{"compound": "copper dialuminide", "space_group": "#140", "system": "niobium at the copper position", "method": "DFT (PBEsol)", "remark": "not checked against measurements", "formation energy relative to that of Nb's most stable site (extreme Cu-rich limit, where a native defect costs no energy) [eV]": 1.95, "formation energy relative to that of Nb's most stable site (extreme Al-rich limit, where a native defect costs no energy) [eV]": 0.62, "formation energy relative to that of Nb's most stable site (chemical potentials midway between their two extremes) [eV]": 1.29}
{"compound": "Cl/Mo(110) (single adatom)", "method": "transition-state theory on RPBE with r2SCAN+rVV10's prefactor", "remark": "the same calculation in r2SCAN+rVV10 missed its lab check on barriers; only a scale, as the barrier is under 3 kT", "rate per path of hopping in the easiest direction (400 °C) [s⁻¹]": 3.7e+11}
{"compound": "nickel monoaluminide", "space_group": "#221", "system": "vacancy-assisted gallium migration, on Ni's site, paired with a vacancy of Ni, rich limits set by the pure elements or spontaneous vacancies, ignoring other compounds", "method": "RPBE on r2SCAN geometries", "remark": "the same calculation in r2SCAN missed its lab check; an upper bound; diffusion in real samples may be far faster", "activation energy of diffusion with equilibrium vacancies (Ni-rich) [eV]": 3.43, "activation energy of diffusion with equilibrium vacancies (Al-rich) [eV]": 2.39}
{"compound": "w-Al0.83Sc0.17N:Ga with Ga at 50% of cation sites", "system": "stress-free, one quasi-random Ga24Al16Sc8N48 cell", "method": "DFT-LDA", "static permittivity perpendicular to c (at fixed strain)": 9.80, "static permittivity along c (at fixed strain)": 11.53}